ordered TiS1.5Se0.5 [Pm]
functional: revTPSS
remark: doubtful: it includes the strain energy of another functional's geometry
enthalpy of formation: -1.29 eV atom⁻¹

Au3Co2Cu5Fe2 [Cm]
functional: r²SCAN
electronic density of states near the Fermi level (within about 0.4 eV): 0.524 states/eV per atom
spin polarization around the Fermi energy: -49.12 %
largest atomic spin magnetic moment: 3.154 μB